DFT results

CaCuSn (Imm2), r2SCAN structure, axes a < c < b by PBEsol + Boltzmann transport with a constant mean free path (remark: the same calculation in r2SCAN missed its lab check; so anisotropic that a polycrystal's value can lie far from the mean) -> ordinary weak-field Hall coefficient at 295 K (negative if electron-like) (field along a) 3.34 ×10⁻¹⁰ m³/C, ordinary weak-field Hall coefficient at 295 K (negative if electron-like) (field along b) 6.72 ×10⁻¹⁰ m³/C, ordinary weak-field Hall coefficient at 295 K (negative if electron-like) (field along c) 3.83 ×10⁻¹⁰ m³/C, ordinary weak-field Hall coefficient at 295 K (negative if electron-like) (averaged over directions) 4.63 ×10⁻¹⁰ m³/C